Simulation summary

Compound, Case, Theory, Remark, Result
reaction Ru(EtCp)2* → Ru(cyclo[C(CHCH3)CHCHCHCH])(EtCp)* + H* on Ru(0001) precovered with 10.1 H per nm², 1.59 nm² cell, harmonic transition-state theory on r2SCAN+rVV10//rev-vdW-DF2, "the same calculation in rev-vdW-DF2 missed its lab check on clean surfaces' barriers; the search may have missed a lower arrangement of the layer; may be too fast, as any rise to the separated fragments isn't counted", log10(kf/s⁻¹) at 200 °C 9.2; log10(kf/s⁻¹) at 300 °C 9.9; log10(kf/s⁻¹) at 400 °C 10.4
reaction Mo((CH3)3CN)2(N(CH3)2)2(NH2)* → Mo((CH3)3CN)2(N(CH3)2)2* + NH2* on Mo/N-terminated β-Mo2N(001), -, harmonic transition-state theory on RPBE//rev-vdW-DF2, -, log10(kf/s⁻¹) at 200 °C 10.3; log10(kf/s⁻¹) at 300 °C 10.9; log10(kf/s⁻¹) at 400 °C 11.3; base-10 logarithm of the per-site reverse rate constant in s⁻¹ at 300 °C and unit coverages 1.7
reaction Al(acac)(CH3)2* → Al(acac)(CH3)* + CH3* on Al/Ir-terminated IrAl(110), acac: acetylacetonate, harmonic transition-state theory on rev-vdW-DF2, this method missed its lab check on barriers; a bond is so stretched that an adsorbate may be little more than its pieces, log10(kf/s⁻¹) at 200 °C 11.4; log10(kf/s⁻¹) at 300 °C 11.8; log10(kf/s⁻¹) at 400 °C 12.0
surface reaction CCHCHC(ads) + O(ads) → CCHCC(ads) + OH(ads) on Rh(211), -, harmonic transition-state theory on r2SCAN+rVV10//rev-vdW-DF2, "the same calculation in rev-vdW-DF2 missed its lab check on barriers; the barrier may be too low, as DFT didn't follow the whole path; the slab's lower magnetic state isn't used", "lg(kf/s⁻¹) at 200 °C, site-normalised, unit coverages -4.2; lg(kf/s⁻¹) at 300 °C, site-normalised, unit coverages -1.1; lg(kf/s⁻¹) at 400 °C, site-normalised, unit coverages 1.0; base-10 logarithm of the per-site reverse rate constant in s⁻¹ at 300 °C and unit coverages 1.5"